Calculated properties

tetragonal BeHg3Se4 (I-42m, #121) / r²SCAN+rVV10 / formation enthalpy: -0.39 eV atom⁻¹
orthorhombic Zn3Ir2La3 (Cmcm, #63) / r²SCAN+rVV10 / formation enthalpy: -0.56 eV atom⁻¹
rhombohedral Ta2Hf2C3 (R-3m, #166) / LDA / formation enthalpy: -0.86 eV atom⁻¹
Ca2Pd2Ga (C2/c) / r2SCAN / formation enthalpy: -0.80 eV atom⁻¹